Cr2F5 (space group No. 15), spins ferromagnetic by HSE03 -> magnetic moment 1.00 Bohr magnetons per atom
AlIn2PSb2 (space group No. 119) by PET-MAD-S 1.6 (machine-learned potential) -> lowest zone-centre optic mode frequency (negative when imaginary) 50.33 1/cm
TiCu2MgO4 (space group No. 187) by MS2 -> computed bandgap energy 0.00 eV
HgCd2S2Te (space group No. 156) by DFT-PBEsol -> compression modulus 53 GPa
Al4Ni (space group No. 12) by DFT (LDA) -> mean density of states in a window of roughly ±0.2 eV centred on EF 0.349 states/eV per atom
Ag2CO3 (space group No. 12), on the lattice of Na2CO3 by DFT-PBEsol -> computed Eg^dir 0.701 eV
TaCu (space group C2/m), -1% biaxial strain in the (010) plane by MACE-MPA-0 (machine-learned potential) -> E(ε) − E(0) 1.930 meV atom⁻¹, average in-plane stress (tensile positive) -2.060 GPa
SnGeO4 (space group Cmmm) by PBE+D3 -> average volume per atom 11.2 Å³/atom
BiMn2ScO6 (space group R3) by CHGNet 0.3.0 (machine-learned potential) -> lowest zone-centre optic mode frequency (negative when imaginary) 103.4 1/cm
ordered Ta0.5Nb0.5OS (space group No. 8), +0.8% biaxial strain in the (100) plane by PBE+D3(BJ) -> average volume per atom 16.0 Å³/atom
HfSi5N8 (space group I-4) by DFT-PBEsol -> electron effective mass m* 0.82 m_e
ZrHf2S6 (space group No. 12) by DFT-PBEsol -> reciprocal of the direction-averaged inverse hole effective mass 0.619 m_e